Computed values

| Formula | Symmetry | Method | Remark | Static εr |
|---|---|---|---|---|
| tetragonal LiMgBN2 | I-4m2, No. 119 | PBEsol | - | 5.6 |
| orthorhombic LiSb3O4Br2 | Amm2, No. 38 | PBEsol | - | 37.9 |
| Rb2SrCdAs2 | P-4m2 | PBEsol | doubtful | 16.1 |
| monoclinic Mg6S5 | C2/m, No. 12 | PBEsol | - | 27.3 |